Computed values

Crystal & Space group & Case & Method & Remark & Result & measured \\
\hline
strontium palladium ruthenium germanide (SrPdRuGe2) & I-4m2 & (100) face, t_film = 6.3 Å & r2SCAN meta-GGA & - & density of states N(E) averaged over approximately E_F ± 0.2 eV 0.544 states/eV per atom & - \\
Pb3CdS2Se2 & R-3m & (11-20) surface, 4.2 Å film & HISS+SOC & doubtful: it includes the strain energy of another functional's geometry & surface energy γ 0.12 J m⁻² & - \\
intermetallic MoNi2(11-20) surface & P6/mmm & t_film = 10.1 Å & PET-OMat-S (machine-learned potential) & - & surface energy γ 2.39 J m⁻² & - \\
tantalum nickel phosphide (Ta4NiP) & P4/mcc & - & optB86b-vdW & - & density of states N(E) averaged over approximately E_F ± 0.4 eV 0.740 states/eV per atom & - \\
intermetallic YbNi4Au & F-43m & - & r2SCAN meta-GGA & 4f moments left out & density of states N(E) averaged over approximately E_F ± 0.4 eV 1.117 states/eV per atom; spin polarisation in the vicinity of the Fermi level -57.96 %; maximum spin magnetic moment on a single atom 0.546 μB & - \\
Ga4P3Sb & I-42m & (100) surface, 8.4 Å film & DFT (PBEsol) & doubtful: the cells may differ in a second way, such as a distortion that only some of them made, so their differences needn't come from the stated change & workfunction 4.75 eV & - \\
yttrium scandium silver sulfide (YSc2Ag3S6) & P31m & - & SCAN+rVV10 & - & harmonic mean of the directional hole effective masses 0.781 m0; energy relative to the composition-weighted average of YAgS2 and ScAgS2 in their P3m1 forms 3.187 meV/atom & - \\
lithium cerium copper phosphide (LiCeCu2P2) & - & (11-20) surface slab, approximately 8 Å thick, with Y on the outermost Ce sites & DFT (PBEsol) & - & magnetic moment per atom 0.07 Bohr magnetons per atom & - \\
tungsten vanadium tin sulfide (W2VSnS8) & Imm2 & - & vdW-DF-cx & - & density of states N(E) averaged over approximately E_F ± 0.4 eV 0.260 states/eV per atom; spin polarisation in the vicinity of the Fermi level 23.27 %; maximum spin magnetic moment on a single atom 1.125 μB & - \\
Ni2Fe2CoPd2 & Pm & - & SevenNet-l3i5 (machine-learned potential) & - & formation energy from the elements 0.07 eV/atom & - \\
intermetallic CoPt2 & I4/mmm & - & r2SCAN meta-GGA & - & length of lattice vector a 2.715 angstrom; lattice constant c 11.42 angstrom & - \\
magnesium gold nitride (Mg3AuN) & Pm-3m & O incorporated on the N sublattice, 1 of 8 replaced & DFT (PBEsol) & doubtful & ΔE_sub -3.12 eV & - \\
Nb4C2SiGe & P-6m2 & O substituting for C, 1 in 8 & MACE-MPA-0 (machine-learned potential) & - & ΔE_sub -0.89 eV & - \\
intermetallic WRh2Cu & - & (100) surface slab, film thickness ca. 8 Å, Miller indices {110} in the underlying tetragonal lattice, Co substitution at the outermost Cu positions & r2SCAN meta-GGA & doubtful & workfunction 4.92 eV & - \\
intermetallic HfZr2Zn3 & P4/mmm & - & DFT (PBEsol) & - & min. optical phonon freq. at Γ (imag. as negative) 87.07 cm-1 & - \\
HfZr3Se6Te2 & Cm & Cl substituting for Se (site 4 of 6), 1 in 24 & rVV10 & - & density of states N(E) averaged over approximately E_F ± 0.4 eV 0.273 states/eV per atom & - \\
V2Nb3CN4 & P3m1 & neutral Nb antisite on the vanadium site (next to 3 C and 3 N), supercell of 40 atoms & HSE06 hybrid DFT & - & density of states N(E) averaged over approximately E_F ± 0.4 eV 0.280 states/eV per atom & - \\
barium iridium rhodium phosphide (BaIrRhP2) & I-4m2 & - & r2SCAN-L & - & density of states N(E) averaged over approximately E_F ± 0.4 eV 0.581 states/eV per atom & - \\
Ag12Zn3Ga & P4/mmm & - & GAM & - & density of states N(E) averaged over approximately E_F ± 0.4 eV 0.285 states/eV per atom & - \\
trigonal silver fulminate (AgNCO) & R-3 & Li incorporated on the Ag sublattice, 1 of 6 replaced & DFT-LDA & - & calculated largest spacing between adjacent energy levels near the Fermi level 2.878 eV; calculated electronic gap between occupied and empty levels 2.878 eV & - \\
tantalum oxide (Ta2O5) & Cmmm & vanadium incorporated on the Ta sublattice, 1 of 8 replaced & HSE06 hybrid DFT & - & calculated largest spacing between adjacent energy levels near the Fermi level 3.307 eV; calculated electronic gap between occupied and empty levels 3.307 eV & Ta2O5 (phase not stated): band gap 4.0 eV (n-type) \\
ordered Sn1.5Si1.5N4 & C2 & neutral N vacancy (site 3 of 4), supercell of 28 atoms & HSE06 hybrid DFT & - & greatest distance moved by any host atom 0.366 angstrom & - \\
magnesium gold fluoride (MgAuF5) & P-1 & Fe incorporated on the Mg sublattice, 1 of 4 replaced & HSE06 hybrid DFT & - & calculated electronic gap between occupied and empty levels 1.937 eV; cell spin magnetic moment 4 μB; maximum spin magnetic moment on a single atom 4.221 μB & - \\
Ca5Zn2Sb & Fmmm & neutral Sb vacancy, 32-atom cell, from the pure elements & DFT-LDA & doubtful: it includes the strain energy of another functional's geometry & E_f 3.07 eV & - \\